HSE06+SOC run on Ag3BiS3 in R3c, electrons finished: thermoelectric power (TEP) at 600 K with doping of 1e+18 per cubic centimetre = -617 μV/K, thermoelectric power (TEP) at 600 K with doping of 1e+19 per cubic centimetre = -419 μV/K, thermoelectric power (TEP) at 600 K with doping of 1e+20 per cubic centimetre = -227 μV/K, thermoelectric power (TEP) at 600 K with doping of 1e+21 per cubic centimetre = -74 μV/K